## Si-H bond oxidation of Si(OH)3-H by H2O2/HCl in water, 3 extra waters included explicitly, relative to the preassociated etchant at 1 M, multistep oxidation path
ωB97M-V/C-PCM//B3LYP-D4 results
remark: this method missed its lab check
ΔG‡(25 °C, largest rise from reactants or any earlier minimum): 105.4 kJ mol⁻¹
log10(k_Eyring/s⁻¹) per bond at 25 °C with 1 mol/L pre-associated etchant: -5.7

## InGaZnO4:I (R3m) at a doping concentration of 7.7×10²⁰ cm⁻³ (1.56% of O replaced), Ga and Zn in different layers, q = 0 dopant with periodic images, nearest neighbors 1 Ga and 3 Zn, r2SCAN lattice of the undoped host, no SOC
r²SCAN results
remark: not checked against measurements
Fermi velocity relative to that of the undoped band, corrected for supercell zone folding: 1.03
unfolded spectral weight at the Fermi level: 95 %
proportion of the band's wavefunction weight on I sites at E = EF: 1.4 %
projection of the pristine host band onto the atom the dopant replaces, at the Fermi surface: 0.7 %

## hexagonal La2O3 (P-3m1), vacancy of La next to interstitial H, charge -2, C1 but nearly Cs symmetry
HSE06 at r2SCAN's lattice results
bond length r(H–O) in the defect centre: 0.963 Å

## amorphous In-Zn oxide (In:Zn = 1:1), Zn atom (with a share of the trapped electrons; neighbours O at 1.97, 1.97 and 2.03 Å; nearest metal Zn at 2.77 Å; 1.75 Å from the defect) at an O vacancy with one H 2.3 Å away (charge -1; as H on metal; the missing O was bonded to 1 In and 3 Zn; the metals nearest to the vacant site are In at 1.5 Å, Zn at 1.7 Å, Zn at 1.9 Å, Zn at 2.4 Å and Zn at 3.4 Å)
r2SCAN ΔSCF results
remark: not checked against measurements; a learned potential made the glass; it may ionize in a larger cell; metals trap two of the electrons, and in HSE06 such forms are almost never as stable as charge +1; without the cell's charged background, about 0.2 eV higher per unit of positive charge
Zn 2p chemical shift in binding energy, referenced to the average of all Zn sites in the defect-free film: -0.08 eV

## the reaction Rh(acac)3* → Rh(acac)2* + acac* on Rh(111) precovered with 1.3 acac per nm², 1.57 nm² cell, acac: acetylacetonate
RPBE//rev-vdW-DF2 results
remark: DFT didn't follow the whole path; the clean surface's value is doubtful; further bonds break past the saddle
ΔETS relative to the clean surface (gas-phase reference for both): 1.77 eV

## monoclinic HfO2 (P21/c), Al on Hf's site next to a vacancy of O, on the O site with 3 Hf neighbours at a mean 2.08 Å, net spin 1 μB at charge +2 and 0 μB at charge +1, in a metastable form at charge +1
HSE results
remark: from an extrapolated curve; such values missed their lab check
energy released on relaxing charge state +2 from the equilibrium geometry of charge state +1 to its own: 1.24 eV
HR factor, q = +2, starting at the q = +1 geometry: 51

## Ru(CO)3 + HBr → RuHBr(CO)3 (gas phase, oxidative addition)
r2SCAN-D4//ωB97X-D3(BJ) results
remark: the same calculation in ωB97M-V missed its lab check on transition metals' reaction enthalpies
ΔH of reaction at 298 K: -226.2 kJ mol⁻¹

## NbP (I41md), free-standing 0.67 nm thick (100) film, 4 atomic layers, with 2.6 H atoms/nm² adsorbed in an ordered layer on the top face, 300 K, current along [010]
PBEsol on rescaled r2SCAN geometries results
remark: not checked against measurements
ballistic conductance per unit width at E − EF = -0.2 eV: 3.53 G₀/nm
ballistic conductance per unit width at E − EF = -0.1 eV: 3.34 G₀/nm
ballistic conductance per unit width at E − EF = +0.1 eV: 3.71 G₀/nm
ballistic conductance per unit width at E − EF = +0.2 eV: 2.28 G₀/nm

## beta-Ga2O3 (C2/m), Nb on Ga's site, octahedral Ga site, charge +1, 1 unpaired electron, no free-carrier scattering, 1e20 defects/cm³
HSE06 (partly with r2SCAN force constants) + T-matrix and Boltzmann transport results
remark: the same calculation in r2SCAN missed its lab check on dopants that give free carriers; the defect's scattering is probably a little low; leaves out scattering by the defect's spin or reorientation; the longest shear waves are probably too slow
average defect scattering rate of 1 THz phonons from the force-constant difference alone: 0.073 ns⁻¹

## Cd-doped AlAs (F-43m, 6.8×10²⁰ cm⁻³, 3.12% of Al sites substituted), periodic charge-neutral doping, pristine r2SCAN lattice constants, SOC not included
LAK on r2SCAN geometries results
remark: not checked against measurements
unfolded spectral weight at the Fermi level: 63 %
proportion of the band's wavefunction weight on Cd sites at E = EF: 7.6 %
projection of the pristine host band onto the atom the dopant replaces, at the Fermi surface: 0.6 %

## gas-phase dissociative ionization e⁻ + Cr(CO)4(SMe2) → Cr(CO)3(SMe2) + CO⁺ + 2 e⁻
ωB97M-V//ωB97X-D3(BJ) results
remark: not checked against measurements
thermochemical threshold at 0 K: 15.80 eV

## tetragonal SrTiO3, substitutional Re on the Ti site, charge 0, spin 3/2, about C4h symmetry, nucleus: O with 2 Ti at 1.93 to 1.98 Å and 3 Sr at 2.75 to 2.76 Å, 4.38 Å from the atom with the most spin, mean of 24 alike
DD-PBE0 on HSE06 geometries results
remark: some of the distortion may be the host's own
¹⁷O A_iso: -0.08 MHz
anisotropic ¹⁷O hyperfine coupling constant b (A∥ = a + 2b): -0.20 MHz
electric quadrupole interaction constant eQV_zz/h of O-17: -1.00 MHz
site spin magnetisation (Voronoi-cell integration): 0.003 electrons

## 4H-SiC (P63mc), substitutional Mg on the Si site adjacent to substitutional P on the Si site, 4H polytype, charge -1, C1 symmetry, local vibrational mode: the 2nd highest of 2, mostly of atoms other than the defect's P, in a phonon gap
r²SCAN results
squared amplitude of the normalized mass-weighted eigenvector on a C atom 1.74 Å from the defect P: 0.60
kinetic energy fraction of the mode localized on a Mg atom near the defect: 0.05
squared amplitude of the normalized mass-weighted eigenvector on a C atom 1.84 Å from the defect P: 0.04
squared amplitude of the normalized mass-weighted eigenvector on a C atom 1.82 Å from the defect P: 0.03
mode kinetic energy fraction on the defect P: 0.02

## a CuInP2S6-type monolayer of CuScP2Se6, relaxed from a polar start, dipole pointing up
r²SCAN results
remark: the same calculation in r2SCAN+rVV10 missed its lab check; another form is lower than the polar one
mobile-cation height above the midplane: 1.236 Å

## pristine monoclinic ZrO2(001), O atom (in C2H5O; bonded to C, and to Zr of the surface; accepting an H bond from O) of reacted EtOH (split into C2H5O (on Zr) and H (on O)), 0.93 nm⁻² coverage
HSE06 ΔSCF on r2SCAN+rVV10 geometries results
remark: not checked against measurements; the surface is metastable, as it has a lower form; other products may be lower
O 1s CLS vs. O bonded to H and C in gas-phase ethanol: -2.22 eV

## clean InN (11-20) facet, reaction NH3(g) → NH2* + H* (dissociative adsorption; NH2 goes to the In atom and H to the N atom) at two bonded surface atoms (bare In and bare N), surface supercell of 1.40 nm²
rev-vdW-DF2//r2SCAN+rVV10 results
remark: not checked against measurements
adsorption energy prior to reaction, negative for binding: -1.41 eV
ΔE_rxn from the separated reactants to the product: -1.18 eV

## ordered Hf0.5Zr0.5O2 (Pc), substitutional Ta on the Hf site adjacent to an O vacancy defect, polar orthorhombic phase, Hf and Zr in alternate (001) planes, charge -2, spin 1/2, on the O site with 1 Hf and 2 Zr at a mean 2.11 Å, about C1 symmetry, nucleus: Ta with 5 O at 2.04 to 2.38 Å and 1 Zr at 2.83 Å, part of the defect and with the most spin
r2SCAN on HSE06 geometries results
remark: transition-metal guests' couplings missed their lab check; the orbital term is left out, and may be large; the isotropic part lacks core polarization; in a test radical the isotropic part was over 25% off the all-electron value
tantalum-181 axial hyperfine constant (A∥ − a)/2: 35.5 MHz

## bare α-Al2O3(0001), surface Al atom (bonded to 3 O, and to N of the adsorbate; 0.3 Å above the adsorbate-free surface's top heavy atom) beside intact adsorbed SiH2(NMe2)2, coverage 0.73 per nm²
PBEsol ΔSCF on r2SCAN+rVV10 geometries results
remark: its lab check passed, but had no case like this; partly dissociated, with a bond stretched by over 18%; a bond of the surface opens
Al 2p3/2 binding energy shift relative to the substrate peak: -0.73 eV

## quartz (SiO2) (P3221), substitutional F on the O site adjacent to substitutional S on the O site, total magnetic moment 1 μB for q = 0 and 0 μB for q = -1, metastable configuration at q = 0
HISS results
remark: it has rearranged away from the named sites; one charge is never the lowest (negative U); this method missed its lab check
acceptor ionization energy (1-/0): 5.11 eV
charge-state transition level (1-/0) under the CBM: 3.86 eV

## amorphous In-Zn oxide (In:Zn = 1:3), O atom (bonded to 1 In and 3 Zn; 2.90 Å from the defect) at an O vacancy holding one H (charge +1; as H on metal; the missing O was bonded to 1 In and 3 Zn; nearest metals Zn at 2.0 Å, Zn at 2.1 Å, In at 2.4 Å, Zn at 2.8 Å and Zn at 3.4 Å)
LAK on r2SCAN geometries results
remark: such values missed their lab check; a learned potential made the glass
¹⁷O quadrupolar coupling constant C_Q: 0.86 MHz

## initially bare C-type (bixbyite) Y2O3(111) after 2-for-1 substitution of Br for O at 0.5 O sites per square nanometer, cell area 1.94 nm²
r2SCAN+rVV10 results
broken backbonds per supercell: 0

## ferroelectric LiNbO3 (R3c), interstitial Au, in the growth that favours it most, with chemical potentials relative to the elements of 0 eV for Au
r2SCAN with HSE06 band edges results
remark: a lower state may be missing; the guest may have taken a host atom's site; not checked against measurements
formation energy at the VBM for charge state +3: -3.91 eV
formation energy at the VBM for charge state +1: 0.82 eV
ΔHf (EF = E_VBM + Eg/2): 3.33 eV

## dissociation of adsorbed SiCl4 into adsorbed SiCl3 and Cl on the I-covered, Si-terminated TaSi2(10-12) surface (6.5 I nm⁻²), A = 1.53 nm²
optB88-vdW//rev-vdW-DF2 results
remark: the same calculation in rev-vdW-DF2 missed its lab check on clean surfaces' barriers; the barrier may be too high, as the path starts above the reactants' lowest state; the surface itself rearranges; the layer rearranges into a higher form than its reference, and a lower one may exist; the search may have missed a lower arrangement of the layer; DFT didn't follow the whole path
apparent activation energy relative to the gas-phase reactant: 2.53 eV
ΔETS relative to the clean surface (gas-phase reference for both): 2.51 eV

## shorted capacitor of polar (Pca21) Hf0.5Zr0.5O2 (001) on Ti-ended TiN(111) and under Ta(110), 8 cation planes thick, ordered alloy, rock-salt TiN and bcc Ta strained to fit the film, abrupt single-domain model, polarization counted from cubic fluorite, polarized away from the top interface, planes counted from the interface that the polarization points away from
r2SCAN+rVV10 results
remark: not checked against measurements; the film became distorted at an interface
DOS at the Fermi level in cation layer 1: 0.18 per eV per cation
DOS at the Fermi level in cation layer 2: 0.014 per eV per cation
DOS at the Fermi level in cation layer 3: 0.0012 per eV per cation
DOS at the Fermi level in cation layer 4: 0.00026 per eV per cation
DOS at the Fermi level in cation layer 5: 0.0010 per eV per cation
DOS at the Fermi level in cation layer 6: 0.014 per eV per cation

## amorphous gallium-zinc oxide (2:1 Ga:Zn), O atom (bonded to 2 Ga and 1 Zn at 1.82 to 2.01 Å) (the lower in coupling of 2 such), quenched sample no. 7, free of defects
r2SCAN with semicore states results
remark: such values missed their lab check; a learned potential made the glass
¹⁷O quadrupolar coupling constant C_Q: -3.71 MHz

## N vacancy near the interface of SiO2 on Si3N4 (model 2), 3-coordinated site (all Si) in amorphous Si3N4, 4.9 Å away from interface 2
HSE results
remark: one site in one model
spin-only total magnetic moment of the supercell, charge state -2: 1 μ_B
shortest Si···Si separation across the vacancy, charge state -2: 2.38 Å
largest Hirshfeld atomic magnetic moment, on Si, in charge state -2: 0.32 μ_B

## B3 AlP, substitutional Pb on the Al site
HSE results
remark: spin-orbit coupling matters here, and is left out; this method missed its lab check
charge-state transition level (0/1+) referenced to the VBM: 1.95 eV
donor ionization energy (0/1+): 0.33 eV

## SiH3N(CH3)2(ads) → SiH2N(CH3)2(ads) + H(ads) on Si-terminated IrSi(011), axes b < a < c, at an Ir precoverage of 19.1 nm⁻², A = 1.57 nm²
optB88-vdW//rev-vdW-DF2 results
remark: the same calculation in rev-vdW-DF2 missed its lab check on clean surfaces' barriers; the saddle is mainly another motion than the bond's breaking
apparent activation energy relative to the gas-phase reactant: -1.56 eV

## diffusion of the interstitial O along the coincidence interface of RuAl(110) with Si-terminated 3C-SiC(111), matched at 13:20 surface cells, rotated by 16.1°, SiC strained by 0.8% and -1.3%
RPBE results
remark: the same calculation in r2SCAN missed its lab check; an idealized interface
energy of the defect at the boundary minus that of the same defect in bulk RuAl: -2.50 eV

## CoCl2 + CH3CH2I → Co(C2H5)Cl2I (gas phase, oxidative addition)
PW6B95-D3(BJ)//ωB97X-D3(BJ) results
remark: the same calculation in ωB97M-V missed its lab check on activation energies; backside and radical paths weren't searched
ΔH‡ (298 K, doublet path, vs. separated reactants): 140.0 kJ mol⁻¹

## dissociation of adsorbed Si2H6 into SiH3SiH2* and H* on Si-terminated NbSi2(10-12) bearing 3.9 N(CH3)2 per nm², A = 1.53 nm²
r2SCAN+rVV10//rev-vdW-DF2 results
remark: the same calculation in rev-vdW-DF2 missed its lab check on clean surfaces' barriers; the layer rearranges into a higher form than its reference, and a lower one may exist
apparent activation energy relative to the gas-phase reactant: -0.39 eV
ΔETS relative to the clean surface (gas-phase reference for both): 0.61 eV

## otherwise clean GaAs(110) under −1.5% in-plane strain, reaction H* + H* → H2(g) (recombinative desorption) at two bonded surface atoms (Ga-H and As-H), surface supercell of 1.31 nm²
transition-state theory on HSE06-D3(BJ)//r2SCAN+rVV10 results
remark: r2SCAN+rVV10 missed its lab check on barriers; a higher saddle may lie on the way
log10[k(400 °C)/s⁻¹]: 3.0
log10[k(550 °C)/s⁻¹]: 4.8
log10[k(700 °C)/s⁻¹]: 6.1